isolated neutral Br–Te atom pair, lowest state identified, atoms colliding head-on, vs. initial relative kinetic energy
functional: scalar-relativistic r²SCAN
remark: not checked against measurements
closest-approach distance at 1 eV: 1.967 Å
closest-approach distance at 3 eV: 1.884 Å
closest-approach distance at 10 eV: 1.714 Å
closest-approach distance at 30 eV: 1.490 Å
closest-approach distance at 100 eV: 1.194 Å
closest-approach distance at 300 eV: 0.929 Å

isolated neutral Se–Pd atom pair, lowest state identified, atoms colliding head-on, vs. initial relative kinetic energy
functional: scalar-relativistic MP2
remark: not checked against measurements
closest-approach distance at 1 eV: 1.750 Å
closest-approach distance at 3 eV: 1.681 Å
closest-approach distance at 10 eV: 1.539 Å
closest-approach distance at 30 eV: 1.350 Å
closest-approach distance at 100 eV: 1.112 Å
closest-approach distance at 300 eV: 0.887 Å

an isolated pair of neutral Cl and Ni atoms, lowest electronic state found, head-on collision, by centre-of-mass energy
functional: scalar-relativistic CCSD(T)
remark: not checked against measurements
closest-approach distance at 1000 eV: 0.4841 Å
closest-approach distance at 3000 eV: 0.3245 Å

an isolated pair of neutral Y and Nb atoms, lowest electronic state found, head-on collision, by centre-of-mass energy
functional: scalar-relativistic ωB97M-V
remark: not checked against measurements
closest-approach distance at 1000 eV: 0.652 Å
closest-approach distance at 3000 eV: 0.4659 Å

isolated neutral P–Mn atom pair, lowest state identified, atoms colliding head-on, vs. initial relative kinetic energy
functional: scalar-relativistic MP2
remark: not checked against measurements
closest-approach distance at 1000 eV: 0.4572 Å
closest-approach distance at 3000 eV: 0.3015 Å

isolated neutral Li–Hg atom pair, lowest state identified, atoms colliding head-on, vs. initial relative kinetic energy
functional: scalar-relativistic PBE0
remark: not checked against measurements
closest-approach distance at 1000 eV: 0.3615 Å
closest-approach distance at 3000 eV: 0.2254 Å

isolated neutral Fe–Ni atom pair, lowest state identified, atoms colliding head-on, vs. initial relative kinetic energy
functional: scalar-relativistic LDA
remark: not checked against measurements
closest-approach distance at 1000 eV: 0.520 Å
closest-approach distance at 3000 eV: 0.3688 Å

isolated neutral Cr–Ta atom pair, lowest state identified, atoms colliding head-on, vs. initial relative kinetic energy
functional: scalar-relativistic MP2
remark: not checked against measurements; lacks spin-orbit coupling, which matters here; far from CCSD(T), as second order isn't enough
closest-approach distance at 30 eV: 1.211 Å

isolated neutral Re–Hg atom pair, lowest state identified, atoms colliding head-on, vs. initial relative kinetic energy
functional: scalar-relativistic PBE0
remark: not checked against measurements
closest-approach distance at 300 eV: 1.023 Å
closest-approach distance at 1000 eV: 0.781 Å
closest-approach distance at 3000 eV: 0.590 Å

system of two uncharged Be atoms in free space, lowest state identified, atoms colliding head-on, vs. initial relative kinetic energy
functional: scalar-relativistic MP2
remark: not checked against measurements
closest-approach distance at 1000 eV: 0.1267 Å
closest-approach distance at 3000 eV: 0.0567 Å

isolated neutral Mo–Re atom pair, lowest state identified, atoms colliding head-on, vs. initial relative kinetic energy
functional: scalar-relativistic Hartree-Fock
remark: not checked against measurements
closest-approach distance at 300 eV: 0.945 Å
closest-approach distance at 1000 eV: 0.715 Å
closest-approach distance at 3000 eV: 0.526 Å

isolated neutral Mg–Hg atom pair, lowest state identified, atoms colliding head-on, vs. initial relative kinetic energy
functional: scalar-relativistic ωB97M-V
remark: not checked against measurements
closest-approach distance at 1 eV: 2.337 Å
closest-approach distance at 3 eV: 2.013 Å
closest-approach distance at 10 eV: 1.656 Å
closest-approach distance at 30 eV: 1.352 Å
closest-approach distance at 100 eV: 1.054 Å
closest-approach distance at 300 eV: 0.799 Å

isolated neutral Cl–Mn atom pair, lowest state identified, atoms colliding head-on, vs. initial relative kinetic energy
functional: scalar-relativistic CCSD(T)
remark: not checked against measurements; less sure, as one determinant describes the pair poorly
closest-approach distance at 1 eV: 1.658 Å
closest-approach distance at 3 eV: 1.575 Å
closest-approach distance at 10 eV: 1.403 Å

isolated neutral B–Sb atom pair, lowest state identified, atoms colliding head-on, vs. initial relative kinetic energy
functional: scalar-relativistic ωB97M-V
remark: not checked against measurements
closest-approach distance at 1000 eV: 0.4026 Å
closest-approach distance at 3000 eV: 0.2544 Å

an isolated pair of neutral Mo and Lu atoms, lowest electronic state found, head-on collision, by centre-of-mass energy
functional: scalar-relativistic ωB97M-V
remark: not checked against measurements
closest-approach distance at 1000 eV: 0.699 Å
closest-approach distance at 3000 eV: 0.518 Å

isolated neutral Cr–Se atom pair, lowest state identified, atoms colliding head-on, vs. initial relative kinetic energy
functional: scalar-relativistic CCSD(T)
remark: not checked against measurements
closest-approach distance at 1000 eV: 0.547 Å

an isolated pair of neutral Os atoms, lowest electronic state found, head-on collision, by centre-of-mass energy
functional: scalar-relativistic r²SCAN
remark: not checked against measurements
closest-approach distance at 300 eV: 0.994 Å
closest-approach distance at 1000 eV: 0.768 Å
closest-approach distance at 3000 eV: 0.583 Å

isolated neutral Cl–Hg atom pair, lowest state identified, atoms colliding head-on, vs. initial relative kinetic energy
functional: scalar-relativistic ωB97M-V
remark: not checked against measurements
closest-approach distance at 1000 eV: 0.615 Å
closest-approach distance at 3000 eV: 0.4308 Å

an isolated pair of neutral Ne atoms, lowest electronic state found, head-on collision, by centre-of-mass energy
functional: scalar-relativistic r²SCAN
remark: this method missed its lab check on noble gases' repulsion below 80 eV
closest-approach distance at 1 eV: 1.779 Å
closest-approach distance at 3 eV: 1.548 Å
closest-approach distance at 10 eV: 1.289 Å
closest-approach distance at 30 eV: 1.045 Å
closest-approach distance at 100 eV: 0.690 Å
closest-approach distance at 300 eV: 0.4825 Å

isolated neutral F–V atom pair, lowest state identified, atoms colliding head-on, vs. initial relative kinetic energy
functional: scalar-relativistic ωB97M-V
remark: not checked against measurements
closest-approach distance at 1 eV: 1.296 Å
closest-approach distance at 3 eV: 1.251 Å
closest-approach distance at 10 eV: 1.145 Å
closest-approach distance at 30 eV: 0.980 Å
closest-approach distance at 100 eV: 0.753 Å
closest-approach distance at 300 eV: 0.568 Å

isolated neutral Ru–Xe atom pair, lowest state identified, atoms colliding head-on, vs. initial relative kinetic energy
functional: scalar-relativistic MP2
remark: not checked against measurements
closest-approach distance at 1 eV: 2.225 Å
closest-approach distance at 3 eV: 2.018 Å
closest-approach distance at 10 eV: 1.773 Å
closest-approach distance at 30 eV: 1.520 Å
closest-approach distance at 100 eV: 1.237 Å
closest-approach distance at 300 eV: 0.979 Å

isolated neutral O–Ge atom pair, lowest state identified, atoms colliding head-on, vs. initial relative kinetic energy
functional: scalar-relativistic ωB97M-V
remark: not checked against measurements
closest-approach distance at 1000 eV: 0.3985 Å
closest-approach distance at 3000 eV: 0.2549 Å

an isolated pair of neutral F and Al atoms, lowest electronic state found, head-on collision, by centre-of-mass energy
functional: scalar-relativistic LDA
remark: not checked against measurements
closest-approach distance at 1 eV: 1.172 Å
closest-approach distance at 3 eV: 1.142 Å
closest-approach distance at 10 eV: 1.065 Å
closest-approach distance at 30 eV: 0.939 Å
closest-approach distance at 100 eV: 0.739 Å
closest-approach distance at 300 eV: 0.503 Å

an isolated pair of neutral Ni and Ge atoms, lowest electronic state found, head-on collision, by centre-of-mass energy
functional: scalar-relativistic ωB97M-V
remark: not checked against measurements
closest-approach distance at 1 eV: 1.668 Å
closest-approach distance at 3 eV: 1.584 Å
closest-approach distance at 10 eV: 1.424 Å
closest-approach distance at 30 eV: 1.227 Å
closest-approach distance at 100 eV: 0.993 Å
closest-approach distance at 300 eV: 0.779 Å